1. Zr3O [P6322], Nb dopant on a Zr site (NbZr), substituted fraction x = 1/18: DFT-HSE06 substitutional energy 0.78 eV
2. LaIr2B2N [I4/mmm]: DFT (LDA) D(E) averaged from about 0.4 eV below to about 0.4 eV above E_F 0.193 states/eV per atom
3. Mg2Pb3S3Se2 [R3m], (11-20)-oriented surface, 8.1 Å thick: DFT-r2SCAN (remark: doubtful: the cells may differ in a second way, such as a distortion that only some of them made, so their differences needn't come from the stated change) IP 5.27 eV
4. EuHg3 [P63/mmc], (0001)-oriented surface, 5.0 Å thick: DFT-HSE06 (remark: not the ground state) calculated band gap E_g 0.00 eV
5. B5PAs2Sb2 [Imm2]: DFT-r2SCAN calculated band gap E_g 0.50 eV
6. In2V2O7 [C2/m], (110)-oriented surface, 5.1 Å thick: DFT-r2SCAN (remark: doubtful) work function φ 5.15 eV
7. MnC4N6 [P42/mnm], B substituting for C, 12.5% B: r2SCAN+rVV10 (remark: not the ground state; doubtful: it relaxed to a cell whose proportions differ from the given one's by over 8%) calculated largest E_g near the Fermi energy 1.092 eV, calculated energy separation between the highest filled and lowest empty states 1.092 eV
8. Zr3Nb2N5 [C2/m], (110) surface, 12.0 Å film: r2SCAN+SOC γ_surf 2.33 J/m2
9. RbAgO2 [Cmcm], (100) surface, 9.3 Å film: HISS calculated band gap E_g 3.19 eV
10. Sc2Pd9Te [P4/mmm], Pt dopant on a Pd site (PtPd) (site 4 of 4), 5.56% Pt doping: SOGGA11 (remark: doubtful) D(E) averaged from about 0.4 eV below to about 0.4 eV above E_F 0.640 states/eV per atom
11. BPSe4 [I-4], neutral H interstitial defect (H_i), 30-atom simulation cell, with respect to the elemental phases: DFT-r2SCAN E_form 1.02 eV
12. HfV2O7 [Pa-3], La substituting for Hf, 1 in 4: r2SCAN+D3(BJ)-ATM net spin magnetic moment per cell 1 μB, maximum site-projected spin moment 0.053 μB